Simulation summary

Zr12C6AsP2Se3 in P-62m | r²SCAN+SOC | average volume per atom 16.3 Å³ per atom
Hf4NbW3C6 in P1 | r2SCAN meta-GGA | average volume per atom 12.8 Å³ per atom
Sn6S2SeTe3 in C2/m | SevenNet-0 (machine-learned potential) | average volume per atom 29.2 Å³ per atom
Ag2InGaSeTe3 in P1 | MACE-MPA-0 (machine-learned potential) | average volume per atom 31.8 Å³ per atom
La3UAs4 in Pm-3m | SevenNet-0 (machine-learned potential) | average volume per atom 28.3 Å³ per atom
Ta10W8CoRu in I4/mmm | r2SCAN meta-GGA | average volume per atom 16.5 Å³ per atom
Cs3IrH6 in Fm-3m | DFT (PBEsol) | average volume per atom 18.0 Å³ per atom
Mn4Co8PbSb3 in Pm-3m | SevenNet-0 (machine-learned potential) | average volume per atom 13.7 Å³ per atom